DFT results

At the r2SCAN+D3(BJ) level, Cr substituting for Mo (next to 6 S) in NbMo3S7Se (Pm) (1 in 6) shows a unit cell dimension a of 5.576 Å, a b lattice parameter of 3.230 Å, a unit-cell parameter c of 12.30 Å, a doped-site bond distance d_avg, averaged over the 6 nearest neighbours of 2.364 Å and a per-atom volume change ΔV/V0 of -0.326 %.

According to PBEsol, a (10-10) slab of In2 La6 Sb1 (P-62m, #189) (22.6 Å thick layer) has a DOS within ~0.2 eV of EF of 1.472 states/eV per atom.

According to r2SCAN+SOC, a (100) slab of Nb1 Pd1 Ta1 (P4/nmm, #129) (8.2 Å thick layer) has a surface formation energy of 2.65 J/m².

At the WC level, the (10-10) surface of TiNbGe (P-62m) (17.8 Å film) (remark: doubtful: it includes the strain energy of another functional's geometry) shows a surface formation energy of 2.43 J/m².

At the r2SCAN level, a (101) slab of Ca4 In1 Sb1 (P4/mmm, #123) (17.2 Å thick layer) shows an ionisation energy of 2.43 eV.

At the BEEF-vdW level, PdPt2NiGe2 (P3m1) shows a DOS within ~0.2 eV of EF of 0.374 states/eV per atom.

At the r2SCAN level, the (100) surface of LuZnSn2 (P4/nmm) (4.3 Å film) (remark: doubtful) shows a DOS within ~0.2 eV of EF of 0.460 states/eV per atom.

At the BLYP level, the (101) surface of SrCu4Ga4 (I4/m) (7.9 Å film) shows an E_vac − EF of 3.80 eV.

At the HSE06 level, Ti4CrAlC2 (P-6m2) shows a net magnetic moment μ of 0.28 μB per atom.

According to BEEF-vdW, a (110) slab of P2 Pd7 Sn1 (Fmmm, #69) (5.9 Å thick layer) has an E_vac − EF of 4.74 eV.

According to PET-MAD-S 1.6 (machine-learned potential), a (110) slab of Cl6 Fr2 In1 Sc1 (Fm-3m, #225) (11.6 Å thick layer) has a surface formation energy of 0.17 J/m².

According to LAK, Y substituting for Hf (6-fold site) in Hf3Si2 (P4/mbm) (1 in 18) (remark: doubtful: it includes the strain energy of another functional's geometry) has an energy of substitution of 0.73 eV.

At the PBEsol level, a (100) slab of NiAs-type IrSn (10.0 Å thick layer) shows a DOS within ~0.2 eV of EF of 0.640 states/eV per atom.

At the PBEsol level, the (010) surface of La2NiSb (Pnma) (9.0 Å film) shows a DOS within ~0.2 eV of EF of 0.948 states/eV per atom.

At the LDA level, a (001) slab of arsenopyrite-type IrN2 (4.6 Å thick layer) shows an E_vac − EF of 4.44 eV.

At the EAM (force field) level, Al1 Au2 Fe7 Zr2 (P21, #4) (middle pair) shows a pair interaction energy (negative = attractive) of 0.023 eV.

At the r2SCAN level, the P_{Ga}⁰ defect (next to 2 As and 2 Sb) in As2 Ga6 P1 Sb3 (Cm, #8) (36 atoms per supercell, pure elements as reference) (remark: doubtful) shows a formation energy of 2.21 eV.

At the PBEsol level, the Sr_{Sm} defect in Co1 Si3 Sm1 (Fmm2, #42) (1 out of 6) shows a unit cell dimension a of 5.725 Å, a b lattice parameter of 5.733 Å, a unit-cell parameter c of 9.569 Å, a doped-site bond distance d_avg, averaged over the 17 nearest neighbours of 3.140 Å and a per-atom volume change ΔV/V0 of 0.833 %.

According to PBEsol+DMFT, the V_{Ag}⁰ defect in Ag2 F8 In1 Ni1 (P2/m, #10) (supercell size: 24 atoms) has a long-time d-shell moment in the paramagnet (maximum over sites) of 1.872 μB and a largest unscreened (instantaneous) d-shell local moment of 1.907 μB.

According to optB86b-vdW, the H_{i}⁰ defect in Pt1 S8 Sn2 Ti1 (P2/m, #10) (24 atoms per supercell, pure elements as reference) (remark: doubtful: it includes the strain energy of another functional's geometry) has a formation energy of 0.07 eV.

According to HSE06, In substituting for Cu in Cu2O (Pn-3m) (1 in 32) has a theoretical largest Eg near the Fermi energy of 1.821 eV and a theoretical ε(lowest unoccupied) − ε(highest occupied) of 1.821 eV. In the lab, undoped Cu2O (Pn-3m) shows a band gap of 2.2 eV (direct).

At the PET-OMat-S (machine-learned potential) level, Mo2Mn2VCo (C2/m) shows a volume per atom of 12.7 Å³ per atom.

At the r2SCAN+SOC level, the V_{Cu}⁰ defect in Cu1 In1 Sc1 (P63/mmc, #194) (36 atoms per supercell, pure elements as reference) (remark: doubtful: it includes the strain energy of another functional's geometry) shows a formation energy of 1.02 eV.

According to r2SCAN, the Ga_{Pb} defect in Hg1 Pb2 Sn3 Te6 (P-1, #2) (1 out of 6) has a DOS within ~0.4 eV of EF of 0.324 states/eV per atom.